amorphous InZnO_x (In/Zn = 2/1), O atom (bonded to 3 In and 1 Zn at 2.10 to 2.21 Å), non-defective cell, melt-quench realization 2 by LAK on r2SCAN geometries (remark: such values missed their lab check; a learned potential made the glass) -> quadrupole coupling C_Q of ¹⁷O -2.49 MHz
amorphous multicomponent oxide with In, Ga and Zn cations in a mole ratio of 1:2:1, O atom (bonded to 2 In and 2 Zn; 2.94 Å from the defect) at interstitial H (charge +1; as a hydroxyl; nearest metals Zn at 2.4 Å, In at 2.6 Å, In at 2.6 Å, Ga at 2.9 Å and Ga at 3.0 Å) by LAK on r2SCAN geometries (remark: such values missed their lab check; a learned potential made the glass) -> quadrupole coupling C_Q of ¹⁷O 1.79 MHz
melt-quenched amorphous InGaZnO₄ (quench rate 3 K/ps), O atom (bonded to 2 In and 2 Zn; 3.58 Å from the defect) at interstitial H (charge +1; as a hydroxyl; nearest metals In at 2.5 Å, In at 2.7 Å, In at 2.7 Å, Zn at 2.7 Å and Ga at 2.7 Å) by HSE06 on r2SCAN geometries (remark: such values missed their lab check; a learned potential made the glass; the sign means little, as η is near 1) -> quadrupole coupling C_Q of ¹⁷O -1.85 MHz
amorphous In₂O₃, O atom (bonded to 3 In; 3.85 Å from the defect) at an O vacancy (charge 0; the missing O was bonded to 4 In; nearest metals In at 1.8 Å, In at 2.0 Å, In at 2.6 Å, In at 3.0 Å and In at 3.7 Å) by r²SCAN (remark: such values missed their lab check; a learned potential made the glass; it may ionize in a larger cell) -> quadrupole coupling C_Q of ¹⁷O 4.98 MHz, field-gradient asymmetry η 0.66
amorphous In-Zn oxide (In:Zn = 5:1), O atom (bonded to 4 In at 2.12 to 2.22 Å), defect-free, quenched sample 1 by r2SCAN with semicore states (remark: such values missed their lab check; a learned potential made the glass) -> quadrupole coupling C_Q of ¹⁷O 0.75 MHz
amorphous In-Ga-Zn oxide (In:Ga:Zn = 10:1:1), O atom (bonded to 2 In and 1 Ga at 1.86 to 2.32 Å), defect-free, quenched sample 4 by HSE06 on r2SCAN geometries (remark: such values missed their lab check; a learned potential made the glass) -> quadrupole coupling C_Q of ¹⁷O 5.01 MHz
amorphous InGaO_x (In/Ga = 1/1), O atom (bonded to 1 In and 2 Ga; 3.42 Å from the defect) at an O vacancy (charge 0; the missing O was bonded to 2 In and 1 Ga; nearest metals In at 1.8 Å, In at 2.3 Å, Ga at 3.0 Å, Ga at 3.1 Å and Ga at 3.3 Å) by HSE06 on r2SCAN geometries (remark: such values missed their lab check; a learned potential made the glass) -> quadrupole coupling C_Q of ¹⁷O 4.81 MHz
amorphous multicomponent oxide with In, Ga and Zn cations in a mole ratio of 4:1:1, O atom (of a hydroxyl; neighbours In at 2.16 Å (which has 6 O), Zn at 2.21 Å (5 O), In at 2.40 Å (5 O); H at 1.002 Å; 1.0 Å from the defect) at interstitial H (charge -1; as a hydroxyl; nearest metals In at 2.6 Å, In at 2.6 Å, Zn at 2.7 Å, In at 2.8 Å and In at 2.8 Å) by LAK on r2SCAN geometries (remark: such values missed their lab check; a learned potential made the glass; metals trap two of the electrons, and in HSE06 such forms are almost never as stable as charge +1) -> quadrupole coupling C_Q of ¹⁷O -3.08 MHz, field-gradient asymmetry η 0.49
amorphous InZnO_x (In/Zn = 1/1), O atom (bonded to 4 In; 3.99 Å from the defect) at interstitial H (charge -1; as a hydroxyl; nearest metals In at 2.3 Å, In at 2.7 Å, Zn at 2.8 Å, In at 2.8 Å and Zn at 3.0 Å) by r²SCAN (remark: such values missed their lab check; a learned potential made the glass; it may ionize in a larger cell; metals trap two of the electrons, and in HSE06 such forms are almost never as stable as charge +1; includes a lasting rearrangement of the glass) -> quadrupole coupling C_Q of ¹⁷O 2.59 MHz, field-gradient asymmetry η 0.25
amorphous InGaO_x (In/Ga = 3/1), O atom (bonded to 3 In; 2.83 Å from the defect) at interstitial H (charge -1; as H on metal; nearest metals In at 1.9 Å, In at 2.0 Å, Ga at 2.8 Å, Ga at 3.2 Å and In at 3.4 Å) by HSE06 on r2SCAN geometries (remark: such values missed their lab check; a learned potential made the glass; usually not the lowest form at this charge) -> quadrupole coupling C_Q of ¹⁷O 4.79 MHz
amorphous multicomponent oxide with In, Ga and Zn cations in a mole ratio of 2:3:1, O atom (bonded to 3 Ga at 1.90 to 1.91 Å), non-defective cell, melt-quench realization 1 by r2SCAN with semicore states (remark: such values missed their lab check; a learned potential made the glass) -> quadrupole coupling C_Q of ¹⁷O 6.25 MHz
amorphous multicomponent oxide with In, Ga and Zn cations in a mole ratio of 1:3:2, O atom (of a hydroxyl; neighbours Ga at 1.90 Å (which has 4 O), Zn at 2.00 Å (4 O); H at 0.975 Å; 0.97 Å from the defect) at an O vacancy holding two H (charge +2; as one H on metal and a hydroxyl; the missing O was bonded to 2 Ga and 1 Zn; nearest metals Ga at 1.9 Å, Ga at 2.0 Å, Zn at 2.9 Å, Ga at 3.3 Å and Ga at 3.3 Å) by HSE06 on r2SCAN geometries (remark: such values missed their lab check; a learned potential made the glass; the sign means little, as η is near 1) -> quadrupole coupling C_Q of ¹⁷O 6.72 MHz, field-gradient asymmetry η 0.80
amorphous multicomponent oxide with In, Ga and Zn cations in a mole ratio of 2:2:1, O atom (of a hydroxyl; neighbours In at 2.17 Å (which has 5 O), In at 2.30 Å (6 O), In at 2.52 Å (6 O); H at 0.992 Å; 0.99 Å from the defect) at interstitial H (charge -1; as a hydroxyl; nearest metals In at 2.6 Å, Ga at 2.7 Å, In at 2.8 Å, In at 2.9 Å and In at 2.9 Å) by HSE06 on r2SCAN geometries (remark: such values missed their lab check; a learned potential made the glass; the structure isn't a minimum in HSE06; metals trap two of the electrons, and in HSE06 such forms are almost never as stable as charge +1; includes a lasting rearrangement of the glass) -> quadrupole coupling C_Q of ¹⁷O -4.22 MHz, field-gradient asymmetry η 0.84
amorphous multicomponent oxide with In, Ga and Zn cations in a mole ratio of 3:1:1, O atom (bonded to 1 In, 1 Ga and 1 Zn; 3.86 Å from the defect) at interstitial H (charge -1; as a hydroxyl; nearest metals Ga at 2.4 Å, Zn at 2.7 Å, Ga at 2.8 Å, Zn at 2.8 Å and Zn at 3.0 Å) by r²SCAN (remark: such values missed their lab check; a learned potential made the glass; it may ionize in a larger cell; metals trap two of the electrons, and in HSE06 such forms are almost never as stable as charge +1; includes a lasting rearrangement of the glass) -> quadrupole coupling C_Q of ¹⁷O 3.89 MHz, field-gradient asymmetry η 0.57
amorphous GaZnO_x (Ga/Zn = 2/1), O atom (bonded to 1 Ga and 2 Zn; 3.32 Å from the defect) at an O vacancy (charge 0; the missing O was bonded to 3 Ga; nearest metals Ga at 1.4 Å, Ga at 1.6 Å, Ga at 2.3 Å, Ga at 3.4 Å and Zn at 3.4 Å) by r²SCAN (remark: such values missed their lab check; a learned potential made the glass; the sign means little, as η is near 1) -> quadrupole coupling C_Q of ¹⁷O -3.99 MHz, field-gradient asymmetry η 0.93
amorphous In-Ga-Zn oxide (In:Ga:Zn = 2:1:1), O atom (bonded to 2 In and 1 Ga; to 2 In, 1 Ga and 1 Zn without the defect; 2.84 Å from the defect) at an O vacancy holding one H (charge +1; as H on metal; the missing O was bonded to 2 In, 1 Ga and 1 Zn; nearest metals In at 2.1 Å, Zn at 2.2 Å, In at 2.2 Å, Ga at 2.5 Å and Zn at 3.0 Å) by r²SCAN (remark: such values missed their lab check; a learned potential made the glass) -> quadrupole coupling C_Q of ¹⁷O 4.84 MHz, field-gradient asymmetry η 0.34
amorphous Ga2O3, O atom (bonded to 4 Ga; 3.26 Å from the defect) at an O vacancy (charge 0; the missing O was bonded to 2 Ga; nearest metals Ga at 1.3 Å, Ga at 1.6 Å, Ga at 3.0 Å, Ga at 3.5 Å and Ga at 3.7 Å) by LAK on r2SCAN geometries (remark: such values missed their lab check; a learned potential made the glass; includes a lasting rearrangement of the glass) -> quadrupole coupling C_Q of ¹⁷O -4.24 MHz
amorphous In-Ga-Zn oxide (In:Ga:Zn = 1:1:2), O atom (bonded to 1 In and 3 Zn at 1.91 to 2.25 Å), defect-free, quenched sample 6 by r²SCAN (remark: such values missed their lab check; a learned potential made the glass) -> quadrupole coupling C_Q of ¹⁷O 2.84 MHz, field-gradient asymmetry η 0.49
amorphous multicomponent oxide with In, Ga and Zn cations in a mole ratio of 5:1:3, O atom (bonded to 2 In and 1 Zn; to 2 In, 1 Ga and 1 Zn without the defect; 1.68 Å from the defect) at an O vacancy holding one H (charge +1; as H on metal; the missing O was bonded to 3 In and 1 Zn; nearest metals In at 2.0 Å, In at 2.2 Å, Zn at 2.2 Å, In at 2.7 Å and In at 3.5 Å) by LAK on r2SCAN geometries (remark: such values missed their lab check; a learned potential made the glass) -> quadrupole coupling C_Q of ¹⁷O 2.67 MHz
amorphous InZnO_x (In/Zn = 1/3), O atom (bonded to 4 Zn; 3.51 Å from the defect) at an O vacancy (charge 0; the missing O was bonded to 1 In and 3 Zn; nearest metals Zn at 1.6 Å, Zn at 1.8 Å, In at 1.9 Å, Zn at 3.1 Å and Zn at 3.2 Å) by r²SCAN (remark: such values missed their lab check; a learned potential made the glass; it may ionize in a larger cell) -> quadrupole coupling C_Q of ¹⁷O -3.25 MHz, field-gradient asymmetry η 0.78
amorphous In-Ga oxide (In:Ga = 2:1), O atom (bonded to 2 In and 1 Ga at 1.80 to 2.08 Å), defect-free, quenched sample 1 by LAK on r2SCAN geometries (remark: such values missed their lab check; a learned potential made the glass) -> quadrupole coupling C_Q of ¹⁷O 4.11 MHz
amorphous multicomponent oxide with In, Ga and Zn cations in a mole ratio of 3:1:2, O atom (bonded to 2 In, 1 Ga and 1 Zn at 1.87 to 2.45 Å), non-defective cell, melt-quench realization 7 by LAK on r2SCAN geometries (remark: such values missed their lab check; a learned potential made the glass) -> quadrupole coupling C_Q of ¹⁷O -2.89 MHz
amorphous GaZnO_x (Ga/Zn = 1/1), O atom (bonded to 2 Ga and 1 Zn; 3.99 Å from the defect) at interstitial H (charge -1; as a hydroxyl; nearest metals Ga at 2.4 Å, Ga at 2.5 Å, Zn at 2.5 Å, Ga at 2.7 Å and Ga at 2.9 Å) by r²SCAN (remark: such values missed their lab check; a learned potential made the glass; metals trap two of the electrons, and in HSE06 such forms are almost never as stable as charge +1; includes a lasting rearrangement of the glass) -> quadrupole coupling C_Q of ¹⁷O 5.66 MHz, field-gradient asymmetry η 0.53
amorphous InGaO_x (In/Ga = 1/5), O atom (bonded to 3 Ga at 1.86 to 1.95 Å), non-defective cell, melt-quench realization 1 by LAK on r2SCAN geometries (remark: such values missed their lab check; a learned potential made the glass) -> quadrupole coupling C_Q of ¹⁷O 5.85 MHz